{"compound": "0.5 ML O(3-fold hollow)/W(110)-(2×1)", "system": "O atom (in ClMoO2; bonded to Mo, and to W of the surface) of reacted MoO2Cl2 (split into ClMoO2 (on W) and Cl (on W)), adsorbed at an areal density of 0.88/nm²", "method": "r2SCAN+rVV10", "remark": "other products may be lower", "interatomic distance between bonded O and Mo atoms [Å]": 1.72, "O(adsorbate)-W(surface) bond distance [Å]": 2.23, "vertical position with respect to the top non-H surface atom prior to adsorption [Å]": 1.2}
{"compound": "Ge(100)-(2×1), with one OH and one H on each dimer, and every OH on the same side of the row", "system": "O atom (bonded to Mo; accepting an H bond from O; one of 2 alike) of intact adsorbed MoO2Cl2, coverage 0.78 per nm²", "method": "r2SCAN+rVV10", "interatomic distance between bonded O and Mo atoms [Å]": 1.70, "length of the hydrogen bond accepted from oxygen, measured between H and the acceptor [Å]": 1.95, "vertical position with respect to the top non-H surface atom prior to adsorption [Å]": 1.3}